DFT results

* am-InGaZnO4, In atom (neighbours O at 2.14, 2.16, 2.31 and 2.43 Å; nearest metal Zn at 3.01 Å; 2.47 Å from the defect) with the most spin in its sphere at an O vacancy holding one H (charge 0; as H on metal; the missing O was bonded to 1 In, 1 Ga and 1 Zn; nearest metals Ga at 1.8 Å, Zn at 2.1 Å, In at 2.5 Å, Zn at 2.7 Å and Zn at 3.2 Å): HSE06 on r2SCAN geometries (remark: not checked against measurements; a learned potential made the glass; it may ionize in a larger cell; this method's Ga and In couplings were 30 to 70% too small in two measured radicals; the isotropic part lacks core polarization; this form is never the stable one in HSE06) isotropic hyperfine constant A_iso of ¹¹⁵In 6299 MHz, smallest-magnitude principal value of the ¹¹⁵In hyperfine tensor 6237 MHz, intermediate-magnitude principal value of the ¹¹⁵In hyperfine tensor 6238 MHz, ¹¹⁵In HFCC (largest-magnitude principal component) 6420 MHz